DFT results

| Formula | Case | Functional | Lowest Y–O(P) Wiberg bond order | max Y–O(phosphoryl, ligand) WBI | Minimum yttrium–water Wiberg bond index | Maximum yttrium–water bond order (Wiberg) |
|---|---|---|---|---|---|---|
| aqueous [Y(H2PO4)2(H2O)6]⁺ | square antiprismatic, singlet, ligand bound by 2 phosphoryl O, protonated at phosphoryl O ×4; ligand, in any protonation state: phosphate | ωB97M-V/SMD//B3LYP-D4 with no outer waters | 0.39 | 0.42 | 0.29 | 0.32 |